First-principles data

With r²SCAN, we obtain for FeAu2In (Pmmm, No. 47) a density of states within about 0.4 eV of the Fermi energy of 0.506 states/eV per atom and a highest spin magnetic moment among all atomic sites of 3.079 Bohr magnetons.

Calculations on triiron boride (Fe3B) (I-42m, No. 121) with HSE06 yield a density of states within about 0.4 eV of the Fermi energy of 0.315 states/eV per atom, a spin polarisation in the vicinity of the Fermi level of -32.00 % and a highest spin magnetic moment among all atomic sites of 2.877 Bohr magnetons.